Simulation summary

compound	space group	system	theory	remark	A$_{iso}$(⁷⁵As) [MHz]	axial component T of the As-75 hyperfine tensor (A∥ = a$_{iso}$ + 2T) [MHz]
zinc blende gallium monoarsenide	F$\bar{4}$3m, no. 216	complex formed by hydrogen in an interstitial position and an arsenic-on-gallium antisite defect, charge 0, spin 1/2, about C3v symmetry, nucleus: As with 1 H at 1.56 Å and 3 As at 2.52 Å, part of the defect, 2.52 Å from the atom with the most spin	r²SCAN on HSE06 geometries	this charge is never the stable one; the isotropic part lacks core polarization; in a test radical the isotropic part was over 25% off the all-electron value	2522	29.3